First-principles data

| crystal | system | theory | remark | ⁷³Ge Fermi contact hyperfine interaction [MHz] | uniaxial part (A∥ − A_iso)/2 of the Ge-73 hyperfine tensor [MHz] |
|---|---|---|---|---|---|
| Ge-I | vacancy–F complex (V_Ge–F_i), at the measured lattice, charge -1, spin 1, about Cs symmetry, nucleus: Ge with 4 Ge at 2.45 Å, 2.45 Å from the atom with the most spin, mean of 2 alike | DD-PBE0 on HSE06 geometries | the ground state is unsure; probably depends on the cell's size; the isotropic part lacks core polarization | -5.47 | -1.01 |